First-principles data

Task: estimate the DFT-r2SCAN result for oxygen interstitial close to the amorphous Al2O3/amorphous InGaZnO4 interface (in a-InGaZnO4, 0.5 Å from interface 2, nearest neighbours 1 O + 1 Zn (q = +2) and 1 Al + 2 In + 1 Zn (q = -2)) (remark: one site in one model; a metastable level in HSE06; the glass itself may hold the carrier; includes a wider rearrangement of the stack; not converged with the cell's size; its depth differs with its charge; the same calculation in HSE06 missed its lab check).
Answer: E(-1/-2) − EV, with EV of amorphous InGaZnO4 0.39 eV

Q: What does DFT-HSE06 give for interstitial Zn near the interface of amorphous SiO2 on amorphous InGaZnO4 (model 2) (0.7 Å into the amorphous SiO2 from interface 1, bonded to 4 O at charge +2, bonded to 4 O at charge 0) (remark: one site in one model; one charge is only metastable; includes a wider rearrangement of the stack; this method missed its lab check)?
A: The E(+2/+1) − EV, with EV of amorphous InGaZnO4 is 3.28 eV, the Ec − E(+2/+1), amorphous InGaZnO4 is -0.66 eV, the E(+2/+1) − EV, with EV of amorphous SiO2 is 4.71 eV, the Ec − E(+2/+1), amorphous SiO2 is 2.76 eV, the E(+2/0) − EV, with EV of amorphous InGaZnO4 is 2.65 eV and the Ec − E(+2/0), amorphous InGaZnO4 is -0.03 eV.